Computed values

AuRb3H (space group P21/m, no. 11) was studied in r2SCAN+rVV10, where its E_f equals -0.11 eV/atom.
Within r2SCAN meta-GGA, KAgZrSeS2 (space group P21/m) is found to have an EFG Vzz (K) of -0.79 ×10²¹ V/m², a η of the EFG at K of 0.80, an absolute value of the nuclear quadrupole coupling constant of potassium of 1.15 MHz, a K NQR frequency ν_NQR (highest line) of 0.636 MHz, an EFG Vzz (Ag) of -1.15 ×10²¹ V/m² and a η of the EFG at Ag of 0.33.
Within HSE06 hybrid DFT, Li2Cs2SiSe4 (space group P-1, no. 2) is found to have a calculated bandgap of 3.32 eV.
Sc2DyTl3S6 (space group C2/m, no. 12) was studied in r2SCAN meta-GGA, where its mean atomic volume equals 24.2 Å³ per atom.